DFT results

Q: What does revPBE give for Pb6Se5Te [P3m1]?
A: The calculated direct band gap is 0.930 eV.